crystal & space group & system & functional & remark & result \\
\hline
AgNCO & Cmcm & neutral N vacancy, 32-atom cell, from the pure elements & r2SCAN+D3(BJ)-ATM & - & formation energy -0.77 eV \\
tetragonal InPd$_{7}$Sb$_{2}$(100) slab & I4/mmm, no. 139 & 6.0 Å film & r2SCAN meta-GGA & - & surface energy 1.16 J/m² \\
Ti4GaS8 & F-43m & - & PBEsol+DMFT & - & largest lasting moment of a d shell in the paramagnet 0.297 μB; largest instantaneous moment of a d shell 1.520 μB \\
Sc5Co4Ga & P4/mmm & (101) surface, 9.2 Å film & r2SCAN meta-GGA & - & density of states within about 0.2 eV of the Fermi level 0.514 states/eV per atom; largest spin moment on one atom 1.386 μB \\
monoclinic Au$_{3}$BaGe & C2/m, no. 12 & arsenic at the germanium position (AsGe), 1 in 6 & PET-MAD-S 1.6 (machine-learned potential) & - & substitution energy -0.01 eV \\
monoclinic V$_{3}$Ti$_{2}$ZrC$_{6}$ & C2/m, no. 12 & manganese at the titanium position ($\mathrm{Mn_{Ti}}$), 1 in 4 & r2SCAN+rVV10 & doubtful: it includes the strain energy of another functional's geometry & substitution energy 2.84 eV \\
hexagonal CrN(11$\bar{2}$0) slab & P6$_{3}$/mmc, no. 194 & 5.3 Å film & DFT (PBEsol) & - & density of states within about 0.2 eV of the Fermi level 0.651 states/eV per atom; spin polarisation near the Fermi level 7.44 %; largest spin moment on one atom 1.038 μB \\
CaZrV2O8 & I-4m2 & W substituting for V (site 1 of 2), 1 in 6 & vdW-DF3-opt2 & doubtful: it includes the strain energy of another functional's geometry & substitution energy 2.24 eV \\